Computed values

Compound  System  Theory  Remark  per-bond log10 TST rate (rate in s⁻¹) in water alone at T = 80 °C  per-bond log10 TST rate (rate in s⁻¹) in water alone at T = 160 °C
water attack on cluster-modeled SiGe (GeH(SiH3)2-OH) with Ge-O bond rupture in aqueous solution  associative route in pure H₂O, 3 explicit waters in addition to the reactants  LC-ωPBE-D3(BJ)/SMD//B3LYP-D4  this method missed its lab check; the change with temperature is unreliable  -3.7  -2.1